First-principles data

formula, case, method, remark, mean N-H bond length within the group (before the kick) [Å], H-Cl distance at its nearest contact with the surface (before the kick) [Å], total Bader charge of the group (before the kick) [e], Bader charge of the kicked N (before the kick) [e]
"rearranged form of amorphous Si3N4 with NH2 and NH, then modified (added HCl: 5.2 per nm²)", "recoil ejection of NH4 from the surface, kick along the outward normal to the group NH4 as a whole, which has no covalent bonds to the surface and whose N lies 1.01 Å below the highest atom, 1.16 nm² cell at 0 K", r²SCAN, a learned potential made the glass, 1.05, 1.92, 0.76, -1.31